Within PBE, FeSnSe$_{2}$ (P2$_{1}$/m) is found to have a magnetization M of 0.00 μB/atom.
Within r2SCAN, Ba$_{2}$SrTeO$_{6}$ (C2/m) is found to have a magnetization M of 0.00 μB/atom.
YAlGe (Cmcm) was studied in PBE, where its magnetization M equals 0.00 μB/atom.
Within HSE06, ordered Hf$_{0.5}$Zr$_{0.5}$I$_{3}$ (P31m) is found to have a magnetization M of 0.00 μB/atom.
AcBC$_{2}$N$_{2}$ (R-3m) was studied in r2SCAN, where its magnetization M equals 0.00 μB/atom.
Within r2SCAN, Fe(CN)$_{2}$ (P4$_{2}$/mnm) is found to have a magnetization M of 0.00 μB/atom.
MnFe$_{2}$TiS$_{4}$ (P-42m) was studied in r2SCAN, where its magnetization M equals 0.00 μB/atom.
CrWF$_{6}$ (R3) was studied in r²SCAN+U, where its magnetization M equals 0.00 μB/atom.